* LuSn2 (Cmcm), (010) surface, ending in 2 Sn over Lu and, on the other side, ending in Lu over Sn: DFT (r2SCAN) average surface energy 0.92 J/m2, average isotropic surface stress (positive = tensile) 0.1 N/m
* Ta2Mg3O8(110) surface (#15), top layer 2 O, then Mg, from the bulk band edges: hybrid DFT (HSE06) ionization energy 8.29 eV
* 4H-SiC, O substitutional on C (OC): hybrid DFT (HSE06) (remark: shallow levels aren't counted) maximum stable charge 2 e, most negative thermodynamically stable charge state 0 e
* Al3O3N (#166), C substitutional on N (CN): r2SCAN with HSE06 band edges zero-phonon line energy E_ZPL for capture of an electron by the defect with charge 0 2.97 eV, Franck–Condon relaxation energy on electron trapping by the 0 charge state 1.19 eV, average phonon energy for electron capture in charge state 0 81 meV, lower bound on the Huang–Rhys factor S for electron capture in charge state 0 14.7, classical barrier for nonradiative electron capture in the 0 charge state 0.66 eV, PL band maximum ħω_max for radiative capture of a CBM electron in charge state 0 1.78 eV